DFT results

r2SCAN+rVV10 shifted to the HSE06 gap run on RuRb2Br2Cl4 (I4/mmm) finished: n∞ = 2.04, ε_inf = 4.15, n(589 nm) = 1.90, optical anisotropy Δn in the long-wavelength limit = 0.124, birefringence at 589 nm = 0.760, energy at which direct absorption first reaches 1 per micrometre = 1.83 eV
r2SCAN+rVV10 run on C19H16N2 (P-1) finished: electron occupation of the 2p subshell per carbon atom = 2.8, centroid of the occupied C 2p PDOS (E_VBM = 0) = -5.08 eV, electron occupation of the 1s subshell per hydrogen atom = 0.7, centroid of the occupied H 1s PDOS (E_VBM = 0) = -5.92 eV, electron occupation of the 2p subshell per nitrogen atom = 3.7, centroid of the occupied N 2p PDOS (E_VBM = 0) = -5.10 eV
r2SCAN+U run on TiFe4Bi4SrO15 (Cm) finished: largest sphere-integrated spin magnetisation = 3.79 μ_B, mean spin splitting ⟨ΔEs⟩ of the filled bands (topmost 1 eV) = 0.018 eV, average spin splitting in the lowest 1 eV of unoccupied states = 0.005 eV, min E(other magnetic orders) − min E(altermagnetic orders) = 0.3 meV per magnetic atom
r2SCAN+rVV10 run on C14H7NaO8 (P-1) finished: electron mass 25° off the [1−11] direction = 2.7 m0, conduction-band effective mass at 15° from the c axis = 6.4 m0, electron effective mass at 15° from the normal to the ac plane = 6.5 m0